[r2SCAN+rVV10//rev-vdW-DF2] reaction Mo(CH2CHCH2)Cp(CO)2* → Mo(CH2CHCH2)Cp(CO)* + CO* on Mo(110) precovered with 1.7 (Cp) per nm², 1.75 nm² surface supercell (remark: the same calculation in rev-vdW-DF2 missed its lab check on clean surfaces' barriers; an adsorbed state may be short-lived): forward activation barrier from the adsorbed reactant = 0.34 eV
[r2SCAN+rVV10//rev-vdW-DF2] reaction Rh(C2H4)(acac)* → Rh(acac)* + C2H4* on Rh(211), acac: acetylacetonate (remark: the same calculation in rev-vdW-DF2 missed its lab check; the slab's lower magnetic state isn't used): forward activation barrier from the adsorbed reactant = 0.37 eV
[r2SCAN+rVV10//rev-vdW-DF2] reaction Ru(chd)(CO)3* → Ru(CO)3* + chd* on Ru(10-15), chd: 1,3-cyclohexadiene (remark: the same calculation in rev-vdW-DF2 missed its lab check; it probably has a faster way to split; DFT didn't follow the whole path): forward activation barrier from the adsorbed reactant = 0.78 eV, transition-state energy relative to the gas-phase reactant = -3.95 eV
[rev-vdW-DF2] CCC* → C2* + C* on the Si-terminated (011) surface of MnP-type RhSi (b < a < c) (remark: this method missed its lab check): forward activation barrier from the adsorbed reactant = 2.28 eV
[rev-vdW-DF2] breakdown of CF₃C(O)₂CHC(CF₃)O already adsorbed on iridium (111) into CHC(CF₃)O* and CF₃C(O)O* (remark: this method missed its lab check): forward activation barrier from the adsorbed reactant = 0.16 eV
[RPBE//rev-vdW-DF2] elementary step NCH₂CHN* → NCHCHN* + H* at the Al/Ni-terminated (110) surface of NiAl: forward activation barrier from the adsorbed reactant = 1.02 eV
[r2SCAN+rVV10//rev-vdW-DF2] reaction MoH(NH2)Cp2* → MoHCp2* + NH2* on Mo/N-terminated β-Mo2N(001) (remark: the same calculation in rev-vdW-DF2 missed its lab check): forward activation barrier from the adsorbed reactant = 0.60 eV
[RPBE//rev-vdW-DF2] the reaction CN* → C* + N* on Si-terminated NiSi2(111) (remark: the surface itself rearranges; a much lower path may exist): forward activation barrier from the adsorbed reactant = 3.20 eV